V<sub>3</sub>NbO<sub>8</sub> (Cm, no. 8), in the ferromagnetic phase by DFT-PBEsol -> heat of formation -2.48 eV/atom
Eu<sub>6</sub>Si<sub>5</sub>C<sub>2</sub> (Pmmn, no. 59) by PBE+U -> magnetization M 3.30 μB/atom
HfSiO4 (C2), at 3 GPa by DFT (r2SCAN) -> computed lowest direct bandgap 5.862 eV
antiperovskite AlLa<sub>3</sub>C, biaxially strained by +3% in the (001) plane by DFT (r2SCAN) -> electronic density of states near the Fermi level (within about 0.2 eV) 0.595 states/eV per atom
Hf<sub>2</sub>CaSr<sub>2</sub>O<sub>7</sub> (I4mm, no. 107) by DFT (r2SCAN) -> harmonic average of the effective mass of holes over crystal directions 1.397 m0
GaAlCu<sub>2</sub>S<sub>4</sub> (I-4, no. 82) by PBE+D3 -> computed band-gap energy 1.12 eV
VNaPO<sub>5</sub> (C2/c, no. 15), spins antiparallel between neighbouring (001) planes by r2SCAN+rVV10 (remark: doubtful: it includes the strain energy of another functional's geometry) -> total energy referenced to the ferromagnetically initialised calculation 12.53 meV per V atom
Cd<sub>3</sub>SSe<sub>2</sub> (I-4m2, no. 119) by DFT (r2SCAN) -> average volume per atom 27.7 Å^3/atom
La2RuAlO6 (P4/mmm) by rSCAN -> electronic density of states near the Fermi level (within about 0.2 eV) 0.167 states/eV per atom, DOS spin polarization near E<sub>F</sub> -86.80 %
δ-MoN (P6<sub>3</sub>mc, no. 186), biaxially strained by +0.8% in the (0001) plane by optB86b-vdW -> electronic density of states near the Fermi level (within about 0.4 eV) 0.383 states/eV per atom
ZnSiN2 (R3m) by PET-OMat-S+D3(BJ) (machine-learned potential) -> average volume per atom 10.5 Å^3/atom
PtSeTe (P3m1), at 2 GPa by optB88-vdW -> DOS(E<sub>F</sub>) 0.348 states/eV per atom
Zn<sub>4</sub>Mg<sub>3</sub>O<sub>7</sub> (Imm2, no. 44), +2.25% shear deformation between [010] and [100] by DFT-PBEsol -> computed band-gap energy 1.57 eV
PdNi<sub>3</sub>GeSi<sub>3</sub> (Pm, no. 6) by revPBE -> heat of formation -0.38 eV/atom
TaSbO (P21/c) by MACE-MPA-0 (machine-learned potential) (remark: without LO-TO splitting) -> highest phonon wavenumber at q = 0 (without LO–TO splitting) 516 cm⁻¹
SnK<sub>2</sub>Br<sub>6</sub> (Fm-3m, no. 225), pressure: 2 GPa by DFT (LDA) -> lowest Γ-point phonon frequency excluding acoustic modes (imaginary reported as negative) -47.75 cm⁻¹